Crystal	System	Theory	Remark	Result
W-substituted orthorhombic Pca2_1 HfO₂ (W on 12.5% of cation sites) compensated by vacancies on 6.25% of cation sites	fully relaxed, single Hf₂₆W₄O₆₄ SQS	r²SCAN	not checked against measurements	lattice parameter a 5.300 Å; b 5.007 Å; c 5.072 Å
Ca-Zr co-doped h-BN-like Al₀.₇₅Sc₀.₂₅N (2.08% Ca, 2.08% Zr of cation sites), constrained to be planar	fully relaxed, single Al₃₄Sc₁₂ZrCaN₄₈ SQS	PBEsol	not checked against measurements	lattice parameter a 3.423 Å; c 4.277 Å